{"compound": "Al3Fe4Mn", "space_group": "I4/mmm", "method": "r2SCAN", "density [g/cm³]": 5.92, "energy above competing phases [meV/atom]": 132, "cohesive energy [eV/atom]": 4.20, "states at Fermi level [per eV per atom]": 0.53}
{"compound": "O4V3Zn", "space_group": "Pm-3m", "system": "(112)-oriented surface", "method": "r2SCAN", "work function [eV]": 3.77}